Calculated properties

[PBEsol] B₂CoPd in Pmc2₁, superlattice period 1 + 1: average bond length from Pd to its 7 closest atoms = 2.276 Å